DFT results

formula & symmetry & system & theory & remark & isotropic hyperfine interaction with the oxygen-17 nucleus [MHz] & anisotropic ¹⁷O hyperfine coupling constant b (A∥ = a + 2b) [MHz] & ¹⁷O NQCC [MHz] & Voronoi atomic spin population ρ [electrons] \\
\hline
monoclinic HfO₂ & No. 14 & sulfur–silicon complex (S_O–Si_Hf), charge -1, spin 1/2, on the O site with 4 Hf at a mean 2.20 Å, about C1 symmetry, nucleus: O with 1 Si at 1.66 Å and 2 Hf at 2.10 to 2.19 Å, 1.66 Å from the atom with the most spin & PBEsol on HSE06 geometries & this charge is never the stable one & -45.3 & -3.77 & -3.07 & 0.031 \\